Simulation summary

Formula & System & Functional & Remark & Transition-state energy relative to that on the clean surface, both referenced to the gas phase [eV] \\
\hline
reaction AlH(CH3)2* → AlH(CH3)* + CH3* on Al-terminated RuAl(100) precovered with 2.5 (EtCp) per nm² & slab area 1.61 × 10⁻¹⁴ cm² per cell & RPBE//rev-vdW-DF2 & the barrier may be too high, as the path starts above the reactants' lowest state; the layer rearranges into a higher form than its reference, and a lower one may exist; the search may have missed a lower arrangement of the layer; the barrier may be too low, as DFT didn't follow the whole path; the clean surface's cell may differ in width & 2.68 \\
the reaction Pt(CH3)3(Cp)* → Pt(cyclo[CCHCHCHCH])(CH3)3* + H* on Si-terminated PtSi(011) (axes b < a < c) precovered with 5.7 Cl per nm² & 1.58 nm² cell & RPBE//rev-vdW-DF2 & the surface itself rearranges; the layer rearranges into a higher form than its reference, and a lower one may exist; it binds differently on the clean surface & 1.70 \\
SiH2Cl2* → SiH2Cl* + Cl* on Ni/Si-terminated NiSi(111) with 6.9 Cl/nm² preadsorbed & slab area 1.16 × 10⁻¹⁴ cm² per cell & rev-vdW-DF2 & this method missed its lab check on clean surfaces' barriers; the clean surface's value is doubtful; it binds differently on the clean surface & 0.96 \\
F transfer to the surface (MoF5* → MoF4* + F*) on the Si-terminated (112) slab of tetragonal MoSi2 with a preadsorbed I layer of 5.6 atoms nm⁻² & slab area 1.24 × 10⁻¹⁴ cm² per cell & optB88-vdW//rev-vdW-DF2 & the same calculation in rev-vdW-DF2 missed its lab check on clean surfaces' barriers; the surface itself rearranges; the layer rearranges into a higher form than its reference, and a lower one may exist; the search may have missed a lower arrangement of the layer; it binds differently on the clean surface; further bonds break past the saddle & 2.16 \\
reaction Rh(MeCp)(chd)* → Rh(cyclo[CH2CHCHCHCHCH])(MeCp)* + H* on Rh(211) precovered with 7.9 NH per nm² & 1.78 nm² cell, chd: 1,3-cyclohexadiene & r2SCAN+rVV10//rev-vdW-DF2 & the same calculation in rev-vdW-DF2 missed its lab check on clean surfaces' barriers; the barrier may be too low, as DFT didn't follow the whole path; the slab's lower magnetic state isn't used; it binds differently on the clean surface; the clean surface's value is doubtful & 4.00 \\
reaction HF* → F* + H* on Ru/Si-terminated CsCl-type RuSi(110) precovered with 10.3 F per nm² & slab area 0.97 × 10⁻¹⁴ cm² per cell & r2SCAN+rVV10//rev-vdW-DF2 & the same calculation in rev-vdW-DF2 missed its lab check on clean surfaces' barriers; the layer has a lower arrangement that the search missed; the barrier may be too high, as the path starts above the reactants' lowest state; the surface itself rearranges; counts from the reactant's rearranged layer; the top may be too high, as its layer is in a higher form than the reactant's; the search may have missed a lower arrangement of the layer; may include a further rebuilding of the surface; the layer is metastable; a lower path, on which other bonds change too, may exist; it binds differently on the clean surface & 1.18 \\
dissociation of adsorbed SiH4 into adsorbed SiH3 and H on CH2CHCH2-precovered Co/Si-terminated CoSi(100) (3.4 CH2CHCH2/nm²) & slab area 1.17 × 10⁻¹⁴ cm² per cell & r2SCAN+rVV10//rev-vdW-DF2 & the same calculation in rev-vdW-DF2 missed its lab check on clean surfaces' barriers; the layer rearranges into a higher form than its reference, and a lower one may exist; the slab's lower magnetic state isn't used; the clean surface's value is doubtful & 0.29 \\
cleavage of SiH3CH3* into SiH2CH3* + H* on a δ-Ni2Si(100) slab (cell axes b < a < c) terminated by Ni and pre-covered by 13.4 Si per nm² & slab area 1.05 × 10⁻¹⁴ cm² per cell & r2SCAN+rVV10//rev-vdW-DF2 & the same calculation in rev-vdW-DF2 missed its lab check on clean surfaces' barriers; the surface itself rearranges; it binds differently on the clean surface & 1.87 \\
reaction Ir(cod)(Cp)* → Ir(cyclo[CCHCHCHCH])(cod)* + H* on Ir(211) precovered with 7.7 CO per nm² & 1.82 nm² cell, cod: 1,5-cyclooctadiene & r2SCAN+rVV10//rev-vdW-DF2 & the same calculation in rev-vdW-DF2 missed its lab check on clean surfaces' barriers; the saddle has no imaginary mode on a rigid slab; the barrier may be too low, as DFT didn't follow the whole path; the clean surface was searched harder than the layer; it binds differently on the clean surface; the clean surface's value is doubtful & 2.25 \\
SiH4* → SiH3* + H* on Mo(321) precovered with 5.4 Si/nm² & slab area 1.11 × 10⁻¹⁴ cm² per cell & optB88-vdW//rev-vdW-DF2 & the same calculation in rev-vdW-DF2 missed its lab check on clean surfaces' barriers; the clean surface's value is doubtful & 0.54 \\
reaction NiCp(NO)* → Ni(NO)* + (Cp)* on Al/Ni-terminated NiAl(110) precovered with 10.7 H per nm² & slab area 0.94 × 10⁻¹⁴ cm² per cell & r2SCAN+rVV10//rev-vdW-DF2 & the same calculation in rev-vdW-DF2 missed its lab check on clean surfaces' barriers; the barrier may be too high, as the path starts above the reactants' lowest state; the saddle has no imaginary mode on a rigid slab; the layer rearranges into a higher form than its reference, and a lower one may exist; the clean surface was searched harder than the layer & 2.19 \\
reaction NH3* → NH2* + H* on Ru(10-15) precovered with 2.2 TMM per nm² & 1.35 nm² cell, tmm: trimethylenemethane & rev-vdW-DF2 & this method missed its lab check on clean surfaces' barriers; the layer has a lower arrangement that the search missed; counts from the reactant's rearranged layer; the top may be too high, as its layer is in a higher form than the reactant's; the search may have missed a lower arrangement of the layer & 0.36 \\
elementary step SiHCl3* → SiHCl2* + Cl* on the F-precovered (5.1 per nm²) Si-terminated IrSi(011) surface, axes b < a < c & slab area 1.57 × 10⁻¹⁴ cm² per cell & optB88-vdW//rev-vdW-DF2 & the same calculation in rev-vdW-DF2 missed its lab check on clean surfaces' barriers; the saddle has no imaginary mode on a rigid slab; the clean surface's value is doubtful; the saddle is mainly another motion than the bond's breaking; it binds differently on the clean surface & 0.84 \\
reaction Sc(N(CH3)2)3* → Sc(N(CH3)2)2* + N(CH3)2* on Al/Sc-terminated Al3Sc(111) precovered with 6.9 CH3 per nm² & slab area 2.03 × 10⁻¹⁴ cm² per cell & optB88-vdW//rev-vdW-DF2 & the same calculation in rev-vdW-DF2 missed its lab check on clean surfaces' barriers; getting through the layer probably has a higher barrier; it binds differently on the clean surface & 1.56 \\
the reaction SiHCl3* → SiCl3* + H* on Si-terminated CoSi2(111) precovered with 0.7 iPr-dad per nm² & 1.49 nm² cell, iPr-dad: 1,4-diisopropyl-1,4-diazabutadiene & r2SCAN+rVV10//rev-vdW-DF2 & the same calculation in rev-vdW-DF2 missed its lab check on clean surfaces' barriers; DFT didn't follow the whole path; the clean surface's cell may differ in width & -0.31 \\
SiH3N(CH3)2* → SiH2N(CH3)2* + H* on the Si-terminated TaSi2(10-12) surface with 7.9 CH3O/nm² preadsorbed & slab area 1.53 × 10⁻¹⁴ cm² per cell & optB88-vdW//rev-vdW-DF2 & the same calculation in rev-vdW-DF2 missed its lab check on clean surfaces' barriers; the layer has a lower arrangement that the search missed; the surface itself rearranges; counts from the reactant's rearranged layer; the top may be too high, as its layer is in a higher form than the reactant's; the search may have missed a lower arrangement of the layer; may include a further rebuilding of the surface; it binds differently on the clean surface & 2.33 \\